r2SCAN run on Pd-Ag-Au compound PdAgAu in #65, (111) facet finished: work function φ = 4.78 eV
r2SCAN run on tantalum rhenium boride (Ta3Re2B2) in #65, (150) facet finished: work function φ = 5.00 eV
r²SCAN+rVV10 run on La-Ag compound La3Ag in #167, (11-23) facet finished: work function φ = 3.03 eV
r2SCAN run on Mo2Si in I4/mcm, (103) surface finished: work function φ = 4.31 eV
r²SCAN+rVV10 run on Li2UP2 in P-3m1, (0001) surface finished: work function φ = 2.78 eV
r2SCAN run on yttrium zirconium boride (YZrB4) in #191, (0001) facet finished: work function φ = 3.12 eV
r2SCAN run on Sc-Zr-Tc-Al compound Sc4Zr2Tc3Al3 in #164, (01-14) facet finished: work function φ = 3.92 eV
r2SCAN run on EuDy2Ta2WN6(310) slab in #63 finished: work function φ = 3.25 eV
r2SCAN run on Pd-Ga compound Pd2Ga in #62, (210) facet finished: work function φ = 4.70 eV
r²SCAN+rVV10 run on potassium copper selenide (K2Cu3Se3) in #12, (001) facet finished: work function φ = 2.65 eV
r2SCAN run on Hf-Zr-Cu compound HfZrCu in #12, (310) facet finished: work function φ = 3.98 eV
r2SCAN run on LiCr2Te4 in C2/m, (100) surface finished: work function φ = 4.23 eV
r2SCAN run on scandium titanium nitride (Sc9Ti4N14) in #2, (10-1) facet finished: work function φ = 3.51 eV
r2SCAN run on Li-Ru-Ga compound Li4RuGa2 in #166, (0001) facet finished: work function φ = 2.94 eV
r²SCAN+rVV10 run on indium oxide (In3O4) in #227, (100) facet finished: work function φ = 3.65 eV
r2SCAN run on nickel aluminum silicide (NiAlSi) in #216, (110) facet, spin polarization neglected finished: work function φ = 4.78 eV
r2SCAN run on titanium molybdenum nitride (Ti2Mo2N3) in #139, (100) facet finished: work function φ = 3.30 eV
r2SCAN run on Sc3Ru4Sn in Im-3m, (211) surface finished: work function φ = 4.03 eV
r2SCAN run on Ta-Nb-Ni compound TaNbNi6 in #123, (112) facet, spin polarization neglected finished: work function φ = 4.86 eV
r2SCAN run on Sc-Hf-Pd compound ScHfPd6 in #225, (110) facet finished: work function φ = 4.16 eV
r2SCAN run on aluminum silicide (Al3Si2) in #166, (01-15) facet finished: work function φ = 4.08 eV
r2SCAN run on tungsten technetium silicide (WTc4Si3) in #140, (100) facet finished: work function φ = 4.48 eV
r²SCAN+rVV10 run on InGeTe2(21-34) slab in #166 finished: work function φ = 4.41 eV
r2SCAN run on cobalt platinum silicide (CoPtSi) in #62, (210) facet finished: work function φ = 4.91 eV
r2SCAN run on Co-Zn-Al compound CoZn2Al6 in #139, (103) facet, spin polarization neglected finished: work function φ = 4.35 eV
r2SCAN run on CaGe2 (calcium digermanide) in #164, (01-12) facet finished: work function φ = 3.54 eV
r2SCAN run on protactinium boride (PaB12) in #194, (21-30) facet finished: work function φ = 4.19 eV
r2SCAN run on tantalum beryllium boride (TaBeB) in #12, (112) facet finished: work function φ = 4.69 eV
r2SCAN run on YPd2B2C (yttrium palladium borocarbide) in #139, (110) facet finished: work function φ = 3.86 eV
r2SCAN run on YAlB4 in Cmmm, (001) surface finished: work function φ = 3.14 eV
r2SCAN run on C54 NbSi2 in Fddd, (101) surface finished: work function φ = 4.98 eV; vs experiment: NbSi2 (P6222): work function 4.19 eV (298 K)
r2SCAN run on Nb-W compound Nb3W in #71, (112) facet finished: work function φ = 4.59 eV